DFT results

## Hg4STe3 in R3m, rhombohedral
PET-OMat-S (machine-learned potential) results
shear modulus (Hill average): 13.52 GPa
Young's modulus (Hill average): 35.97 GPa
elastic constant C11: 57.15 GPa
elastic constant C12: 24.74 GPa
elastic constant C13: 23.35 GPa
elastic constant C33: 60.76 GPa

## Nb2RuMo in C2/m, monoclinic
PET-MAD-S 1.6 (machine-learned potential) results
shear modulus (Hill average): 69.29 GPa
Young's modulus (Hill average): 184.0 GPa
Poisson's ratio (Hill average): 0.328
longitudinal speed of sound in a polycrystal: 5.256 km/s
transverse speed of sound in a polycrystal: 2.661 km/s
elastic Debye temperature: 350.7 K